otherwise adsorbate-free Si(001)(2×1), band of the Ge-H stretch of GeH bonded to Ge and two Si (2 modes per cell) at the reacting site before the step H* + H* → H2(g) (at the two atoms of one dimer (Ge-H and Ge-H)), 2.4 nm² supercell
functional: r2SCAN+rVV10
harmonic wavenumber of the band's lowest mode: 2074 cm-1
harmonic wavenumber of the band's highest mode: 2082 cm-1

N on O's site in amorphous In-Ga-Zn oxide (In:Ga:Zn = 4:1:1), at an O site originally bonded to In at 2.14 Å, In at 2.18 Å, In at 2.24 Å, In at 2.40 Å
functional: HISS
remark: a learned potential made the glass; not checked against measurements, and a related check on crystals missed; one site in one model
transition level below conduction band (+1/-1): 0.98 eV
transition level above valence band (+1/-1): 2.00 eV

4H-SiC, complex formed by a C interstitial and a C antisite on the Si site, 4H polytype, charge +2, Cs symmetry, local vibrational mode: the highest of 5, shared by the defect's C and C
functional: r²SCAN
isotope shift of the harmonic wavenumber (¹³C in place of ¹²C at both of the defect's C): -54.8 cm-1

amorphous InGaZnO4 of low density (4.75 g/cm³), O atom (bonded to 1 In, 1 Ga and 1 Zn; 2.89 Å from the defect) at interstitial H (charge +1; as a hydroxyl; nearest metals Zn at 2.4 Å, Ga at 2.5 Å, Ga at 2.6 Å, In at 2.8 Å and In at 3.0 Å)
functional: r²SCAN
remark: such values missed their lab check; a learned potential made the glass; includes a lasting rearrangement of the glass
quadrupole coupling C_Q of ¹⁷O: 5.69 MHz
field-gradient asymmetry η: 0.32

polar o-HfO2 with 3.12% of the cations replaced by Ba and 1.56% of the O sites left vacant as compensation, biaxially strained (0%) (111) film, single Hf31BaO63 SQS, coherent polarization reversal through the tetragonal structure
functional: r²SCAN
remark: the same calculation in r2SCAN+rVV10 missed its lab check; the tetragonal structure is distorted; real films switch at far lower fields
intrinsic coercive field from the path's steepest slope (forward): 19.0 MV/cm
intrinsic coercive field from the path's steepest slope (backward): 7.3 MV/cm

a-InGaZnO (In:Ga:Zn = 2:1:2), O atom (bonded to 2 In and 2 Zn at 1.98 to 2.23 Å), pristine structure from quench run 2
functional: r²SCAN
remark: such values missed their lab check; a learned potential made the glass
quadrupole coupling C_Q of ¹⁷O: -1.92 MHz
field-gradient asymmetry η: 0.27

chlorine-passivated Si0.5Ge0.5(100)-2×1 surface with a single Cl bonded to every dimer atom, etch step (*Ge)(*Si)(*SiCl)GeCl + HCl(g) → (*Si)(*SiCl)GeCl2 + *GeH (HCl breaking the Ge-Ge back bond), at the Ge that starts bonded to Cl at 2.16, Si at 2.40, Si at 2.47 and Ge at 2.44 Å, whose 2.44 Å bond breaks, 1.22 nm² cell
functional: r2SCAN+rVV10
remark: its k-points omit Γ, so the gap may be too wide; one random arrangement of the alloy
calculated gap of the thin slab with its surface states (before the step): 1.48 eV
calculated gap of the thin slab with its surface states (at the transition state): 1.07 eV
calculated gap of the thin slab with its surface states (with the products adsorbed): 1.55 eV

B1 LaSe, DFT-r2SCAN optimised crystal structure
functional: HSE06 + Boltzmann transport with a constant relaxation time
remark: the same calculation in r2SCAN missed its lab check on Hall coefficients for a constant mean free path; without dispersion, so weakly bound layers or chains may lie too far apart
ordinary weak-field Hall coefficient at 295 K (negative if electron-like): -3.12 ×10⁻¹⁰ m³/C

CF adsorbed on the clean W(110) surface, non-dissociative adsorption, θ = 0.88 nm⁻²
functional: vdW-DF2
shortest bond from adsorbate C to surface W: 2.12 Å

Si2N2O (amorphous), reaction Si-N + HF → Si-F + H-N of one molecule with one Si-N bond, one bond chosen for a low-lying TS, d(Si–N) = 1.75 Å, ∠Si–N–Si = 115° and 154° from this bond, 4 N on the attacked Si, 3 Si on the leaving N
functional: rev-vdW-DF2 on r2SCAN+rVV10 geometries
remark: not checked against measurements; a learned potential made the glass
energy of the molecule beside the bond before it reacts (relative to the free gas and the empty glass): -0.29 eV

one Mo atom on free-standing monolayer 1H-MoS2 with a vacancy of one Mo and three of its S neighbours (cut from the upper face)
functional: r2SCAN+rVV10
remark: not checked against measurements; a lower path may be missing; leaving the opening costs more
barrier to pass through the sheet from where it lands (from above): 1.33 eV
barrier to pass through the sheet from where it lands (from below): 1.59 eV

HfO2 [Pca21], vacancy of O, on the O site with 4 Hf neighbours at a mean 2.18 Å, net spin 1 μB at charge +1 and 0 μB at charge 0, in a metastable form at charge +1
functional: HSE06 + one-dimensional multiphonon theory
remark: other routes probably dominate; depends on where the coupling is taken; such values missed their lab check badly, and real capture can be far faster
direct multiphonon capture cross-section at 300 K (electron capture at charge +1): 8.4e-18 cm²
direct multiphonon capture cross-section at 150 K (electron capture at charge +1): 2.3e-18 cm²
direct multiphonon capture cross-section at 450 K (electron capture at charge +1): 3.3e-17 cm²
direct multiphonon capture coefficient at 300 K (electron capture at charge +1): 7.1e-11 cm³/s
activation energy of the capture cross-section near 300 K (electron capture at charge +1): 0.08 eV

electron-impact fragmentation of MnCl(CO) gas into the cation Mn(CO)⁺ and the atomic anion Cl⁻
functional: CCSD(T)//ωB97X-D3(BJ)
remark: not checked against measurements; spin-contaminated
thermochemical threshold energy at 0 K: 7.24 eV

clean Ru(0001) surface, band of the in-plane vibration of H bonded to three Ru (2 modes per cell) at the reacting site before the step Br* + H* → HBr (earlier: HBr dissociates at a bond to H), 1.0 nm² supercell
functional: GGA-PBEsol
remark: not checked against measurements
infrared intensity (per cell, field normal to the surface): 0.0 km/mol

gaseous Ir(C5Me5)(C2H4)2⁻, doublet, anion of: bis(ethylene)(pentamethylcyclopentadienyl)iridium
functional: ωB97X-D3(BJ)
remark: more diffuse functions might bind the anion more; the ion is at best metastable
zero-point energy: 8.952 eV

single Al vacancy at the Al-terminated I4/mmm-Al4Ca(101) surface, most stable bulk-truncated termination
functional: r²SCAN
remark: this method missed its lab check on pure metals' adatoms; this ideal face wouldn't be stable in equilibrium
migration barrier (along [010]): 0.03 eV
activation energy of diffusion, formation plus migration (along [010], stoichiometric crystal at 300 °C): 0.47 eV
migration barrier (across [010]): 0.60 eV
activation energy of diffusion, formation plus migration (across [010], stoichiometric crystal at 300 °C): 1.05 eV